Task: estimate the r²SCAN+rVV10 result for the reaction Si-H* + TaCl5 → Si-TaCl4* + HCl (ligand exchange on a hydrogen-ended surface) on Si(100)-(2×1), with one H on each dimer atom (1.18 nm² cell).
Answer: length of the newly formed Ta–Si bond in the product 2.62 Å